Simulation summary

When the BaSr3In6Ga2Ge15 (10-11) surface (R3) is calculated with DFT (r2SCAN) (remark: may be polar), the surface energy is 0.69 J/m2.